Crystal & System & Functional & Remark & ΔΦ (vacuum level shift, no band bending) [eV] \\
\hline
adsorbate-free monoclinic HfO₂(001) surface & ordered monolayer of the phosphonic acid C2H7O3P (R-PO(OH)2 → RPO3H* + H*, R = ethyl, H* on a surface anion), 2.53 molecules per nm², 2 per cell & optB88-vdW on rev-vdW-DF2 geometries & this kind of calculation missed its lab check; such changes were mostly too negative; protons moved, so the layer isn't quite the equation's product; includes a rearrangement of the surface & -2.21 \\